Computed values

HSE06 predicts that interstitial B in MgO (Fm-3m) has a distance between B and its nearest neighbor O in the +3 charge state of 1.49 Å, a distance between B and its nearest neighbor O in the 0 charge state of 1.28 Å and a distance between B and its nearest neighbor O in the -1 charge state of 1.36 Å.

DD-RSH-CAM gives interstitial B in Dy2O3 (Ia-3) a distance between B and its nearest neighbor O in the +3 charge state of 1.36 Å, a distance between B and its nearest neighbor O in the +2 charge state of 1.35 Å, a distance between B and its nearest neighbor O in the +1 charge state of 1.39 Å, a distance between B and its nearest neighbor O in the 0 charge state of 1.48 Å and a distance between B and its nearest neighbor O in the -1 charge state of 1.55 Å.

DD-RSH-CAM predicts that boron substituting for oxygen in beta-Ga2O3 (C2/m) (on the 4i site with 3 Ga neighbours at a mean 1.91 Å) (remark: this charge state isn't settled) has a distance between B and its nearest neighbor O in the +5 charge state of 1.48 Å, an off-centre displacement of the B atom at charge +5 of 3.42 Å, a distance between B and its nearest neighbor O in the +3 charge state of 1.44 Å, an off-centre displacement of the B atom at charge +3 of 1.82 Å, a distance between B and its nearest neighbor O in the +1 charge state of 1.52 Å and an off-centre displacement of the B atom at charge +1 of 1.75 Å.

DD-RSH-CAM predicts that boron substituting for oxygen in ordered Hf0.5Zr0.5O2 (Cmmm) (on the 4j site with 2 Hf + 1 Zr neighbours at a mean 2.10 Å) has a distance between B and its nearest neighbor O in the +5 charge state of 1.36 Å, an off-centre displacement of the B atom at charge +5 of 2.35 Å, a distance between B and its nearest neighbor O in the +4 charge state of 1.38 Å, an off-centre displacement of the B atom at charge +4 of 2.32 Å, a distance between B and its nearest neighbor O in the +3 charge state of 1.49 Å and an off-centre displacement of the B atom at charge +3 of 1.93 Å.

DD-RSH-CAM gives interstitial boron in tetragonal ZrO2 a distance between B and its nearest neighbor O in the +3 charge state of 1.47 Å and a distance between B and its nearest neighbor O in the -1 charge state of 1.47 Å.

r2SCAN gives boron substituting for oxygen in sapphire (Al2O3) a distance between B and its nearest neighbor O in the +5 charge state of 1.47 Å, an off-centre displacement of the B atom at charge +5 of 2.37 Å, a distance between B and its nearest neighbor O in the +3 charge state of 1.42 Å, an off-centre displacement of the B atom at charge +3 of 1.39 Å, a distance between B and its nearest neighbor O in the +2 charge state of 1.51 Å and an off-centre displacement of the B atom at charge +2 of 1.22 Å.

DD-RSH-CAM predicts that interstitial boron in cubic Sc2O3 (Ia-3) has a distance between B and its nearest neighbor O in the +3 charge state of 1.47 Å, a distance between B and its nearest neighbor O in the +1 charge state of 1.38 Å, a distance between B and its nearest neighbor O in the 0 charge state of 1.45 Å and a distance between B and its nearest neighbor O in the -1 charge state of 1.50 Å.

HSE06 gives boron substituting for silicon in HfSiO4 (I4_1/amd) a distance between B and its nearest neighbor O in the +2 charge state of 1.38 Å, an off-centre displacement of the B atom at charge +2 of 0.51 Å, a distance between B and its nearest neighbor O in the +1 charge state of 1.38 Å, an off-centre displacement of the B atom at charge +1 of 0.50 Å, a distance between B and its nearest neighbor O in the 0 charge state of 1.46 Å and an off-centre displacement of the B atom at charge 0 of 0.16 Å.

HSE06 predicts that boron substituting for zinc in ZnInGaO4 (R3m) has a distance between B and its nearest neighbor O in the +1 charge state of 1.54 Å and an off-centre displacement of the B atom at charge +1 of 0.06 Å.

HSE06 gives interstitial boron in sinoite (Si2ON2) a distance between B and its nearest neighbor O in the +3 charge state of 1.33 Å, a distance between B and its nearest neighbor O in the +2 charge state of 1.49 Å, a distance between B and its nearest neighbor N in the +1 charge state of 1.40 Å, a distance between B and its nearest neighbor O in the 0 charge state of 1.24 Å, a distance between B and its nearest neighbor O in the -1 charge state of 1.28 Å and a distance between B and its nearest neighbor O in the -2 charge state of 1.42 Å.

DD-RSH-CAM predicts that boron substituting for germanium in argutite (GeO2) (remark: this charge state isn't settled) has a distance between B and its nearest neighbor O in the +3 charge state of 1.41 Å, an off-centre displacement of the B atom at charge +3 of 0.85 Å, a distance between B and its nearest neighbor O in the +2 charge state of 1.44 Å, an off-centre displacement of the B atom at charge +2 of 0.79 Å, a distance between B and its nearest neighbor O in the 0 charge state of 1.40 Å and an off-centre displacement of the B atom at charge 0 of 1.01 Å.

DD-RSH-CAM gives interstitial boron in rhombohedral BaTiO3 (remark: this charge state isn't settled) a distance between B and its nearest neighbor O in the +3 charge state of 1.34 Å, a distance between B and its nearest neighbor O in the +2 charge state of 1.35 Å and a distance between B and its nearest neighbor O in the -1 charge state of 1.24 Å.

r2SCAN predicts that interstitial boron in HfO2 (Pca2_1) has a distance between B and its nearest neighbor O in the +3 charge state of 1.45 Å, a distance between B and its nearest neighbor O in the +1 charge state of 1.44 Å and a distance between B and its nearest neighbor O in the -1 charge state of 1.49 Å.